DFT results

Q: What does r2SCAN give for intermetallic YMo<sub>2</sub>Mn (space group P-1)?
A: The mass density is 7.18 g/cm^3, the energy relative to competing phases is 129 meV atom⁻¹, the cohesion energy is 4.56 eV/atom and the DOS at E<sub>F</sub> is 0.81 per eV per atom.

Task: estimate the r2SCAN+rVV10 result for nickel titanium telluride (Ni<sub>3</sub>TiTe<sub>5</sub>) (space group R-3m).
Answer: mass density 7.18 g/cm^3, energy relative to competing phases -16 meV atom⁻¹, cohesion energy 4.02 eV/atom and DOS at E<sub>F</sub> 0.38 per eV per atom